First-principles data

Calculations on a Sc2HfCu(110) slab (P4/mmm) (d_slab = 4.4 Å) with LDA (remark: doubtful: it includes the strain energy of another functional's geometry) yield a specific surface energy of 1.51 J/m2.